{"formula": "interstitially incorporated In in amorphous WO3", "case": "net charge +3, mean of the cells", "xc": "PBEsol on r2SCAN geometries", "remark": "not checked against measurements; a learned potential made the glass; may be too low, as a lower state was found", "migration energy barrier to a distance of 10 Å, referenced to the lowest site [eV]": 2.22}